DFT results

The metal atom (of those within 4 Å) whose 1s level changes most at interstitial H (charge +1) in InGaZnO4 (amorphous) was studied in HSE06 on r2SCAN geometries (remark: such values missed their lab check, which had only other elements; a learned potential made the glass; some sites include a lasting rearrangement of the glass), where its mean magnitude of the ¹¹⁵In quadrupolar coupling constant C_Q over 11 sites where that atom is In equals 267 MHz, its smallest absolute ¹¹⁵In quadrupole coupling constant C_Q among 11 sites where the atom is In equals 221 MHz, its maximum magnitude of the ¹¹⁵In quadrupolar coupling constant C_Q over 11 In sites equals 358 MHz, its 1σ dispersion in the magnitude of C_Q (e²qQ/h) for ¹¹⁵In over 11 indium sites equals 39 MHz, its mean abs(C_Q) of ¹¹⁵In bonded to 5 O (7 sites) equals 262 MHz and its mean abs(C_Q) of ¹¹⁵In bonded to 6 O (4 sites) equals 274 MHz.